Formula & Case & Method & Remark & Transition-state energy relative to the separately adsorbed products [eV] \\
\hline
the reaction Si2H6* → SiH3SiH2* + H* on Mo(110) precovered with 5.3 Cl per nm² & 1.12 nm² cell & optB88-vdW//rev-vdW-DF2 & the same calculation in rev-vdW-DF2 missed its lab check on clean surfaces' barriers; the layer rearranges into a higher form than its reference, and a lower one may exist; an adsorbate has partly split; an adsorbed state may be short-lived; the top lies below the separated reactants or products & -0.08 \\